Within optB88-vdW//r2SCAN+rVV10, MoCl5 adsorbed on a full inhibitor layer of aniline (bound by aniline + OH* → C6H6N* + H2O; 4.6 per nm²) on hydroxylated monoclinic HfO2(-111), with 2.3 terminal OH and 2.3 bridging OH per nm² (1.31 nm² cell) (remark: not checked against measurements) is found to have a ΔE_ads for the molecularly adsorbed state (negative = stable) of -0.75 eV.
MoO2Cl2 adsorbed on a full inhibitor layer of isopropanol (bound by iPrOH → C3H7O* + ½ H2; 5.0 per nm²), less one molecule per cell, on bare TiN(100) (1.78 nm² cell) was studied in rev-vdW-DF2//r2SCAN+rVV10 (remark: not checked against measurements; it binds more strongly between the inhibitors), where its ΔE_ads for the molecularly adsorbed state (negative = stable) equals -1.22 eV.